Computed values

crystal, symmetry, case, method, remark, energy of formation [eV]
TaSn2SSe5, Cm, "neutral F interstitial, 27-atom cell, from the pure elements", r2SCAN+D3(BJ), -, -1.69
Mg6Pt5Au, P2/m, "neutral Pt vacancy (next to 8 Mg and 4 Pt), 24-atom cell, from the pure elements", DFT-PBEsol, -, 2.11
CeNiB4, I4/mmm, "neutral Ni vacancy, 24-atom cell, from the pure elements", DFT-r2SCAN, -, 2.41
PtCu6, I4/mmm, "neutral C interstitial, 35-atom cell, Pt-rich", r2SCAN+SOC, doubtful: it includes the strain energy of another functional's geometry, 2.01
Co9Se8, I4/mmm, "neutral Se vacancy (4-fold site), 34-atom cell, Se-rich", DFT-r2SCAN, doubtful, 2.32
Mg5AuZn2, Fmmm, "neutral Mg on the Zn site, 32-atom cell, from the pure elements", DFT-HSE06, doubtful: it includes the strain energy of another functional's geometry, 0.86
Ba2IrO6, Fm-3m, "neutral Ba vacancy, 72-atom cell, from the pure elements", DFT-HSE06, doubtful: it includes the strain energy of another functional's geometry, 8.35
TaIr2Cu, I4/mmm, "neutral Cu vacancy, 32-atom cell, from the pure elements", MACE-MPA-0 (machine-learned potential), -, 1.17
SrSnP2O8, P-3, "neutral H interstitial, 36-atom cell, from the pure elements", DFT-r2SCAN, -, 1.45
SrSc2O4, Cmcm, "neutral O vacancy (next to 4 Sc), 42-atom cell, from the pure elements", r2SCAN+D3(BJ), -, 7.17
In9Sn2Bi, P4/mmm, "neutral Sn on the In site (site 1 of 4), 24-atom cell, from the pure elements", DFT-PBEsol, -, 0.00
ScGaN2, R-3m, "neutral Ga-on-Sc antisite, 28-atom cell, from the pure elements", LAK, doubtful: it includes the strain energy of another functional's geometry, 3.70